First-principles data

When a single Sb adatom on Pt(111) is calculated with r2SCAN+rVV10 (remark: not checked against measurements; the program warned about an electronic state), the adsorption energy relative to the free atom (negative = bound) is -5.038 eV.

We ran rev-vdW-DF2 on a H adatom on bare MgO(100) (remark: not checked against measurements; the program warned about an electronic state) and found that its adsorption energy relative to the free atom (negative = bound) is -0.739 eV.

When a single Ag adatom on Cu(111) under 1.5% of biaxial tension is calculated with DFT-PBEsol (remark: the same calculation in r2SCAN+rVV10 missed its lab check on metal adatoms), the adsorption energy relative to the free atom (negative = bound) is -2.632 eV.

When a single Sn adatom on Au(100) is calculated with DFT-PBEsol (remark: the same calculation in r2SCAN+rVV10 missed its lab check on metal adatoms), the adsorption energy relative to the free atom (negative = bound) is -4.545 eV.